Calculated properties

Q: What does r2SCAN+D3(BJ) give for MgBi4O8 (P-1)?
A: The volume per atom is 14.9 Å³/atom.